Simulation summary

When the reaction P-O + CH3OH → P-OCH3 + H-O of one molecule with one P-O bond in phosphosilicate glass with one P to eight Si (modelled as Si32P4O74) (at one 1.59 Å bond picked for a low product, with the attacked P bonded to 4 O, and the leaving O to 2 P at an angle of 132° to the bond, before the molecule comes) is calculated with r2SCAN+rVV10 (remark: the glass is a bond-switching model), the net Bader charge of the phosphorus atom under attack is 3.75 e and the AIM charge on the departing oxygen atom is -1.55 e.